Calculated properties

## amorphous SiO2 with 4.1 OH per nm², band of the bend of CH bonded to two C and Ru (mixed with the C-C stretch of CH bonded to two C and Ru; the 3rd highest in wavenumber of 4 such; 2 modes per cell) at the reacting site before the step O-H* + O-Ru(C5H5)* → (O)2Ru* + CpH (earlier: RuCp2 binds at O-H and loses Cp as CpH), 1.5 nm² cell
rev-vdW-DF2 results
remark: such values missed their lab check in r2SCAN+rVV10; one small patch, and a learned potential made the glass
intensity-weighted average harmonic wavenumber: 983 cm⁻¹